With DFT-r2SCAN, we obtain for an H atom (neighbours In at 1.88 Å (which has 4 O), In at 1.95 Å (5 O); nearest O at 2.48 and 2.62 Å) at an O vacancy holding one H (charge +1; as H on metal; the missing O was bonded to 3 In; nearest metals In at 2.1 Å, In at 2.2 Å, In at 2.3 Å, In at 3.1 Å and In at 3.2 Å) in amorphous In2O3 (remark: such values missed their lab check, which had only other elements; a learned potential made the glass) a quadrupole coupling C_Q of ²H of 0.053 MHz and a field-gradient asymmetry η of 0.19.